tetragonal CdO2Zn (P-4m2)
functional: DFT-PBE
highest zone-center phonon frequency of the computed cell: 476.5 cm⁻¹
formation energy referenced to the F-43m phases of ZnO and CdO: 22.82 meV/atom

orthorhombic PtSn4 (Ccce)
functional: WC
electronic DOS in a window of about ±0.2 eV centered on the Fermi energy: 0.330 states/eV per atom